Calculated properties

The band of the symmetric Si-H stretch of SiH3 bonded to Si (one mode per cell) at the reacting site after the step Si2H6(g) → Si2H5* + H* (at the two atoms of one dimer (bare Si and bare Ge)) on otherwise H-covered Si(001)-2×1 (2.4 nm² cell) was studied in rev-vdW-DF2 (remark: not checked against measurements; the product may have lower forms), where its infrared intensity (per cell, field normal to the surface) equals 0.2 km/mol. Within r2SCAN+rVV10, a GaN(10-10) slab with 1.0 HBr per nm² adsorbed on its originally bare surface (0.99 nm² surface cell) (remark: from a provisional projection) is found to have a mean ICOHP of the intact back bonds to N before the modification (surface Ga bonded to 1 Br of the added atoms) of -6.69 eV and a mean ICOHP of the intact back bonds to N after the modification (surface Ga bonded to 1 Br of the added atoms) of -5.42 eV. The reaction NH3(g) + C2H5* → NH2* + C2H6(g) (exchange with a surface group; the molecule's H atom bonds to the surface group's C atom, and the rest of the molecule stays on the surface) at a surface Al atom on (10-10) face of AlN, otherwise bare (adsorbate on an adjacent N: H, cell area: 1.23 nm²) was studied in r2SCAN+rVV10 (remark: charges from the smooth valence density), where its Bader charge of the reacting Al atom at the transition state equals 2.39 e, its Bader charge of the reacting C atom at the transition state equals -0.38 e, its Bader charge of the reacting N atom at the transition state equals -1.57 e and its Bader charge of the reacting H atom at the transition state equals 0.24 e. Within ωB97X-D3(BJ), the transition state for conversion of SnCl2 and HI into SnClI and HCl by homogeneous vapor-phase protonolysis (on the singlet potential energy surface) is found to have a H-Cl distance (forming bond) of 1.72 Å and a H-Cl Mayer bond order (forming bond) of 0.30.